PBEsol run on HgP2 (I4122) finished: elastic constant C33 = 107.1 GPa, elastic constant C44 = 3.06 GPa, Poisson's ratio (Hill average) = 0.404
PBEsol run on CInMo2 (P-6m2, No. 187) finished: resistivity at 300 K = 31.9 μΩ cm
HSE06 run on Hg2Mg3Se3Te2 (Cm, No. 8) finished: volume = 30.0 Å³/atom
LDA run on GeMgP2 (P-4m2, No. 115), ε_[100] = -1.5%, uniaxial finished: calculated band gap = 0.00 eV [experiment: unstrained GeMgP2 (sphalerite, F-43m): band gap = 2.0 eV]
PET-OMat-S (machine-learned potential) run on Pb5SnTe6 (P-31m, No. 162) finished: shear modulus (Hill average) = 17.39 GPa, Young's modulus (Hill average) = 44.90 GPa, highest zone-centre vibration of the computed cell = 106.3 cm⁻¹, energy of mixing from PbTe and SnTe in the P63/mmc structure = 1.528 meV/atom, Poisson's ratio (Hill average) = 0.291, longitudinal speed of sound in a polycrystal = 2.812 km/s
HSE06+D3(BJ) run on BrI2Lu (P21/m, No. 11), +1.5% (010) biaxial strain, out-of-plane dimension fixed finished: calculated band gap = 3.36 eV
r²SCAN run on Al2Se5 (I4/m, No. 87), +2% [100] uniaxial strain, lateral dimensions fixed finished: energy relative to the unstrained cell = 1.650 meV/atom, uniaxial stress, positive in tension = 1.027 GPa
PBEsol run on CsKNaLuF6 (I-4) (remark: doubtful) finished: hole mass (harmonic mean over directions) = 8.961 m_e
LDA run on As4SiSnZn2 (I-42m, No. 121), pressurized to 0.5 GPa finished: volume = 22.3 Å³/atom
BEEF-vdW run on TaMn4Ru (F-43m), -2% biaxial strain in the (111) plane finished: density of states within about 0.2 eV of the Fermi level = 1.024 states/eV per atom, energy relative to the unstrained cell = 15.97 meV/atom, mean in-plane stress, positive in tension = -10.30 GPa
HSE12 run on NbNi2 (Fd-3m, No. 227) finished: lowest optical phonon at the zone centre (negative if imaginary) = -131.5 cm⁻¹
r²SCAN run on BaClLuO2 (P4mm, No. 99), at the lattice parameters of BaLaO2Cl finished: calculated band gap = 3.60 eV